DFT results

Task: estimate the r2SCAN+rVV10 result for CrMnTeSeI (Pnma).
Answer: density 5.72 g/cc and energy of cohesion 3.45 eV/atom

Task: estimate the HSE06 with spin-orbit coupling result for HgCu2SiS4 (I-42m).
Answer: theoretical E_g 1.73 eV